Calculated properties

Sr₂GaSbP [P2₁/m] by r2SCAN+rVV10 → mean Bader effective charge Q_B of Sr 1.41 e, mean Bader effective charge Q_B of Ga -0.09 e, mean Bader effective charge Q_B of Sb -1.12 e, mean Bader effective charge Q_B of P -1.61 e
Ba₃(CN₂)₂ [Immm] by r2SCAN meta-GGA → mean Bader effective charge Q_B of Ba 1.21 e, mean Bader effective charge Q_B of C 1.40 e, mean Bader effective charge Q_B of N -1.61 e
C₁₄H₂₄O₂ [P2₁] by r2SCAN+rVV10 → mean Bader effective charge Q_B of C 0.11 e, mean Bader effective charge Q_B of H 0.03 e, mean Bader effective charge Q_B of O -1.20 e
ZrCoGa [P6̄2m] by r2SCAN meta-GGA → mean Bader effective charge Q_B of Zr 1.48 e, mean Bader effective charge Q_B of Co -1.08 e, mean Bader effective charge Q_B of Ga -0.40 e
La₄SnSb₂Te [I4̄m2] by r2SCAN+rVV10 → mean Bader effective charge Q_B of La 1.55 e, mean Bader effective charge Q_B of Sn -1.63 e, mean Bader effective charge Q_B of Sb -1.62 e, mean Bader effective charge Q_B of Te -1.34 e
C₉H₁₂Cu₂N₈O₃ [P1̄] by r2SCAN+rVV10 → mean Bader effective charge Q_B of Cu 1.21 e, mean Bader effective charge Q_B of C 1.10 e, mean Bader effective charge Q_B of O -1.20 e, mean Bader effective charge Q_B of N -1.36 e, mean Bader effective charge Q_B of H 0.18 e
Rb₃Ca₂PaO₆ [C2/m] by r2SCAN meta-GGA → mean Bader effective charge Q_B of Rb 0.81 e, mean Bader effective charge Q_B of Ca 1.56 e, mean Bader effective charge Q_B of Pa 2.83 e, mean Bader effective charge Q_B of O -1.40 e
Mg₆Sb₂N [Fm3̄m] by r2SCAN meta-GGA → mean Bader effective charge Q_B of Mg 1.35 e, mean Bader effective charge Q_B of Sb -2.76 e, mean Bader effective charge Q_B of N -2.58 e
Sr₂NiRh₃As₄ [P4̄m2] by r2SCAN meta-GGA → mean Bader effective charge Q_B of Sr 1.40 e, mean Bader effective charge Q_B of Ni 0.02 e, mean Bader effective charge Q_B of Rh -0.47 e, mean Bader effective charge Q_B of As -0.35 e
Ru3Ir [Pmmn] by r2SCAN meta-GGA → mean Bader effective charge Q_B of Ru 0.13 e, mean Bader effective charge Q_B of Ir -0.40 e
Rb₄LiAg₃F₁₂ [Im3̄m] by r2SCAN meta-GGA → mean Bader effective charge Q_B of Rb 0.91 e, mean Bader effective charge Q_B of Li 0.94 e, mean Bader effective charge Q_B of Ag 1.35 e, mean Bader effective charge Q_B of F -0.72 e
Ta₆C₅ [P3₁12] by r2SCAN meta-GGA → mean Bader effective charge Q_B of Ta 1.69 e, mean Bader effective charge Q_B of C -2.03 e
Rb₄H₂IBr [P2/m] by r2SCAN+rVV10 → mean Bader effective charge Q_B of Rb 0.80 e, mean Bader effective charge Q_B of H -0.78 e, mean Bader effective charge Q_B of I -0.80 e, mean Bader effective charge Q_B of Br -0.84 e
Ti₃NbFe₈ [R3m] by r2SCAN meta-GGA → mean Bader effective charge Q_B of Ti 1.30 e, mean Bader effective charge Q_B of Nb 0.82 e, mean Bader effective charge Q_B of Fe -0.59 e
Li₈Hg₂In [R3̄m] by r2SCAN meta-GGA → mean Bader effective charge Q_B of Li 0.85 e, mean Bader effective charge Q_B of Hg -2.05 e, mean Bader effective charge Q_B of In -2.66 e
high-BaSi₂O₅ by r2SCAN meta-GGA → mean Bader effective charge Q_B of Ba 1.69 e, mean Bader effective charge Q_B of Si 3.33 e, mean Bader effective charge Q_B of O -1.67 e
Rb₃Tl₂I₅ [C2/m] by r2SCAN+rVV10 → mean Bader effective charge Q_B of Rb 0.82 e, mean Bader effective charge Q_B of Tl 0.60 e, mean Bader effective charge Q_B of I -0.73 e
Na3Li2IO6 [C2/m] by r2SCAN meta-GGA → mean Bader effective charge Q_B of Na 0.87 e, mean Bader effective charge Q_B of Li 0.90 e, mean Bader effective charge Q_B of I 3.57 e, mean Bader effective charge Q_B of O -1.33 e
Mg₅Rh₂Ag [Pbam] by r2SCAN meta-GGA → mean Bader effective charge Q_B of Mg 1.51 e, mean Bader effective charge Q_B of Rh -2.82 e, mean Bader effective charge Q_B of Ag -1.91 e
Na2NpN3 [C2/m] by r2SCAN meta-GGA → mean Bader effective charge Q_B of Na 0.85 e, mean Bader effective charge Q_B of Np 2.36 e, mean Bader effective charge Q_B of N -1.35 e
Ba₃MgTe₂O₉ [P3̄m1] by r2SCAN meta-GGA → mean Bader effective charge Q_B of Ba 1.60 e, mean Bader effective charge Q_B of Mg 1.78 e, mean Bader effective charge Q_B of Te 2.77 e, mean Bader effective charge Q_B of O -1.35 e
α-PdBi2 [C2/m] by r2SCAN meta-GGA → mean Bader effective charge Q_B of Pd -0.51 e, mean Bader effective charge Q_B of Bi 0.25 e
Sr₂RhPtSn₄ [Amm2] by r2SCAN meta-GGA → mean Bader effective charge Q_B of Sr 1.37 e, mean Bader effective charge Q_B of Rh -1.10 e, mean Bader effective charge Q_B of Pt -1.45 e, mean Bader effective charge Q_B of Sn -0.05 e
Sc₂Ir₃In [P3̄m1] by r2SCAN meta-GGA → mean Bader effective charge Q_B of Sc 1.64 e, mean Bader effective charge Q_B of Ir -1.34 e, mean Bader effective charge Q_B of In 0.73 e